## Ba2 Nb1 O6 Ti1 (P4/mmm)
MACE-MPA-0 (machine-learned potential) results
lowest zone-center optical phonon frequency (negative if imaginary): -98.69 1/cm